crystal & system & functional & remark & result \\
\hline
a-InGaO (In:Ga = 1:5) & O atom (neighbours Ga at 1.84 Å (which has 5 O), Ga at 1.96 Å (5 O), Ga at 1.98 Å (5 O), Ga at 2.21 Å (5 O)), defect-free, quenched sample 8, 1 eV broadening, energy scale calibrated to ZnO's measured peak & r²SCAN with a full core hole & not checked against measurements; a learned potential made the glass & X-ray absorption cross-section σ at O K-edge peak 1 of 4 1.14 Mb; O K-edge XANES peak height (absolute cross section, 2nd of 4 peaks) 0.90 Mb; σ_abs at the 3rd of 4 O K-edge peaks 0.77 Mb; σ_peak (O K-edge, peak 4 of 4) 0.45 Mb \\
amorphous multicomponent oxide with In, Ga and Zn cations in a mole ratio of 2:1:3 & O atom (neighbours Zn at 1.85 Å (which has 3 O), Zn at 1.93 Å (4 O), In at 2.07 Å (5 O); 3.37 Å from the defect) at an O vacancy (charge +2; the missing O was bonded to 1 Ga and 3 Zn; nearest metals Zn at 2.3 Å, Zn at 2.4 Å, Zn at 2.6 Å, Ga at 3.0 Å and Zn at 3.4 Å), 1 eV broadening, energy scale calibrated to ZnO's measured peak & r²SCAN with a full core hole & not checked against measurements; a learned potential made the glass & X-ray absorption cross-section σ at O K-edge peak 1 of 4 0.96 Mb; O K-edge XANES peak height (absolute cross section, 2nd of 4 peaks) 0.92 Mb; σ_abs at the 3rd of 4 O K-edge peaks 0.75 Mb; σ_peak (O K-edge, peak 4 of 4) 0.52 Mb \\
amorphous In-Ga oxide (In:Ga = 1:2) & O atom (neighbours Ga at 1.82 Å (which has 4 O), Ga at 2.07 Å (6 O), In at 2.12 Å (6 O)), defect-free, quenched sample 2, 1 eV broadening, energy scale calibrated to ZnO's measured peak & LAK with a full core hole on r²SCAN geometries & not checked against measurements; a learned potential made the glass & X-ray absorption cross-section σ at O K-edge peak 1 of 3 0.85 Mb; O K-edge XANES peak height (absolute cross section, 2nd of 3 peaks) 0.92 Mb; σ_abs at the 3rd of 3 O K-edge peaks 0.80 Mb \\
a-InGaO (In:Ga = 1:1) & O atom (neighbours Ga at 1.92 Å (which has 6 O), In at 2.03 Å (4 O), In at 2.20 Å (6 O); 3.03 Å from the defect) at an O vacancy (charge 0; the missing O was bonded to 1 In and 2 Ga; nearest metals In at 1.3 Å, Ga at 1.6 Å, In at 3.5 Å, Ga at 3.5 Å and Ga at 3.5 Å), 1 eV broadening, energy scale calibrated to ZnO's measured peak & r²SCAN with a full core hole & not checked against measurements; a learned potential made the glass; includes a lasting rearrangement of the glass & X-ray absorption cross-section σ at O K-edge peak 1 of 4 0.41 Mb; O K-edge XANES peak height (absolute cross section, 2nd of 4 peaks) 0.87 Mb; σ_abs at the 3rd of 4 O K-edge peaks 0.78 Mb; σ_peak (O K-edge, peak 4 of 4) 0.38 Mb \\
amorphous multicomponent oxide with In, Ga and Zn cations in a mole ratio of 1:2:1 & O atom (neighbours Ga at 1.81 Å (which has 4 O), In at 2.01 Å (5 O), Zn at 2.48 Å (5 O)), defect-free, quenched sample 6, 1 eV broadening, energy scale calibrated to ZnO's measured peak & r²SCAN with a full core hole & not checked against measurements; a learned potential made the glass & X-ray absorption cross-section σ at O K-edge peak 1 of 3 0.87 Mb; O K-edge XANES peak height (absolute cross section, 2nd of 3 peaks) 0.84 Mb; σ_abs at the 3rd of 3 O K-edge peaks 0.43 Mb \\
a-GaZnO (Ga:Zn = 5:1) & O atom (of a hydroxyl; neighbours Ga at 1.84 Å (which has 4 O), Ga at 1.89 Å (5 O); H at 1.044 Å; 1.04 Å from the defect) at interstitial H (charge +1; as a hydroxyl; nearest metals Ga at 2.3 Å, Ga at 2.4 Å, Zn at 2.4 Å, Ga at 2.7 Å and Ga at 2.8 Å), 1 eV broadening, energy scale calibrated to ZnO's measured peak & r²SCAN with half a core hole & not checked against measurements; a learned potential made the glass & X-ray absorption cross-section σ at O K-edge peak 1 of 2 1.49 Mb; O K-edge XANES peak height (absolute cross section, 2nd of 2 peaks) 1.55 Mb \\
amorphous multicomponent oxide with In, Ga and Zn cations in a mole ratio of 1:4:1 & O atom (neighbours Ga at 1.88 Å (which has 4 O), Zn at 2.03 Å (4 O), Zn at 2.03 Å (4 O), In at 2.14 Å (6 O)), defect-free, quenched sample 1, 1 eV broadening, energy scale calibrated to ZnO's measured peak & LAK with a full core hole on r²SCAN geometries & not checked against measurements; a learned potential made the glass & X-ray absorption cross-section σ at O K-edge peak 1 of 2 1.25 Mb; O K-edge XANES peak height (absolute cross section, 2nd of 2 peaks) 0.84 Mb \\
a-InGaO (In:Ga = 2:1) & O atom (neighbours Ga at 1.79 Å (which has 4 O), In at 2.10 Å (6 O), In at 2.13 Å (6 O)), defect-free, quenched sample 3, 1 eV broadening, energy scale calibrated to ZnO's measured peak & r²SCAN with half a core hole & not checked against measurements; a learned potential made the glass & X-ray absorption cross-section σ at O K-edge peak 1 of 2 0.88 Mb; O K-edge XANES peak height (absolute cross section, 2nd of 2 peaks) 1.15 Mb \\
amorphous Ga-Zn oxide (Ga:Zn = 1:2) & O atom (neighbours Ga at 1.81 Å (which has 4 O), Zn at 1.88 Å (4 O), Zn at 2.06 Å (5 O)), defect-free, quenched sample 6, rearranged to a lower form, 1 eV broadening, energy scale calibrated to ZnO's measured peak & r²SCAN with a full core hole & not checked against measurements; a learned potential made the glass & X-ray absorption cross-section σ at O K-edge peak 1 of 4 1.09 Mb; O K-edge XANES peak height (absolute cross section, 2nd of 4 peaks) 0.75 Mb; σ_abs at the 3rd of 4 O K-edge peaks 0.58 Mb; σ_peak (O K-edge, peak 4 of 4) 0.47 Mb \\
amorphous multicomponent oxide with In, Ga and Zn cations in a mole ratio of 1:1:2 & O atom (neighbours Zn at 1.96 Å (which has 4 O), Zn at 2.04 Å (4 O), In at 2.15 Å (6 O), In at 2.15 Å (5 O)), defect-free, quenched sample 6, 1 eV broadening, energy scale calibrated to ZnO's measured peak & LAK with a full core hole on r²SCAN geometries & not checked against measurements; a learned potential made the glass & X-ray absorption cross-section σ at O K-edge peak 1 of 3 0.80 Mb; O K-edge XANES peak height (absolute cross section, 2nd of 3 peaks) 0.92 Mb; σ_abs at the 3rd of 3 O K-edge peaks 0.40 Mb \\
amorphous multicomponent oxide with In, Ga and Zn cations in a mole ratio of 3:2:1 & O atom (neighbours Ga at 1.92 Å (which has 4 O), In at 2.27 Å (6 O), Zn at 2.28 Å (5 O), In at 2.33 Å (6 O), In at 2.51 Å (6 O)), defect-free, quenched sample 5, 1 eV broadening, energy scale calibrated to ZnO's measured peak & r²SCAN with a full core hole & not checked against measurements; a learned potential made the glass & X-ray absorption cross-section σ at O K-edge peak 1 of 4 1.07 Mb; O K-edge XANES peak height (absolute cross section, 2nd of 4 peaks) 0.79 Mb; σ_abs at the 3rd of 4 O K-edge peaks 0.82 Mb; σ_peak (O K-edge, peak 4 of 4) 0.54 Mb \\
a-InGaO (In:Ga = 3:1) & O atom (neighbours Ga at 1.85 Å (which has 5 O), In at 2.11 Å (6 O), In at 2.21 Å (7 O), In at 2.26 Å (5 O)), defect-free, quenched sample 8, 1 eV broadening, energy scale calibrated to ZnO's measured peak & r²SCAN with a full core hole & not checked against measurements; a learned potential made the glass & X-ray absorption cross-section σ at O K-edge peak 1 of 3 1.14 Mb; O K-edge XANES peak height (absolute cross section, 2nd of 3 peaks) 0.89 Mb; σ_abs at the 3rd of 3 O K-edge peaks 0.66 Mb \\
a-InGaZnO4 (cooling rate 3 K/ps) & O atom (neighbours Zn at 1.98 Å (which has 4 O), In at 2.08 Å (5 O), In at 2.13 Å (5 O), In at 2.54 Å (4 O); 3.09 Å from the defect) at an O vacancy (charge 0; the missing O was bonded to 3 In; nearest metals In at 1.9 Å, In at 2.0 Å, In at 2.1 Å, Zn at 2.9 Å and Ga at 3.4 Å), 1 eV broadening, energy scale calibrated to ZnO's measured peak & r²SCAN with a full core hole & not checked against measurements; a learned potential made the glass & X-ray absorption cross-section σ at O K-edge peak 1 of 4 0.91 Mb; O K-edge XANES peak height (absolute cross section, 2nd of 4 peaks) 0.96 Mb; σ_abs at the 3rd of 4 O K-edge peaks 0.71 Mb; σ_peak (O K-edge, peak 4 of 4) 0.44 Mb \\
a-InZnO (In:Zn = 2:1) & O atom (neighbours In at 2.13 Å (which has 5 O), In at 2.22 Å (5 O), In at 2.25 Å (5 O), In at 2.31 Å (6 O); 2.76 Å from the defect) at an O vacancy (charge +2; the missing O was bonded to 3 In; nearest metals In at 2.2 Å, In at 2.2 Å, In at 2.8 Å, In at 3.3 Å and In at 3.6 Å), 1 eV broadening, energy scale calibrated to ZnO's measured peak & r²SCAN with a full core hole & not checked against measurements; a learned potential made the glass; includes a lasting rearrangement of the glass & X-ray absorption cross-section σ at O K-edge peak 1 of 3 1.33 Mb; O K-edge XANES peak height (absolute cross section, 2nd of 3 peaks) 0.56 Mb; σ_abs at the 3rd of 3 O K-edge peaks 0.51 Mb \\